Computed values

## Al2GeNiO6 in No. 146
r2SCAN meta-GGA results
volume: 9.0 Å^3/atom

## Al2CaS6Ta in No. 193
r2SCAN meta-GGA results
volume: 21.6 Å^3/atom

## InNiO3 in No. 146
r²SCAN+U results
volume: 10.8 Å^3/atom

## Sr3Sm4O9 in R3
r²SCANh results
volume: 17.1 Å^3/atom